When a configurationally random alloy of MgₓSn₁₋ₓO (x = 0.631) (Fm3̄m) is calculated with DFT (r2SCAN) (remark: The cell didn't keep the structure that is given, since its atoms moved up to 1.9 Å from their sites and it was strained by 4%, so its values are those of a distorted form; The semilocal gap was 0.11 eV narrower at other k-points than at the end members' valleys, so the gap is too wide by about that), the formation enthalpy is -2.13 eV/atom.